First-principles data

- caledonite Pb5Cu2(CO3)(SO4)3(OH)6: hybrid DFT (HSE06) computed Eg^dir 4.34 eV
- ordered Mg0.8Zn0.2Se in #160: hybrid DFT (HSE06) computed Eg^dir 3.05 eV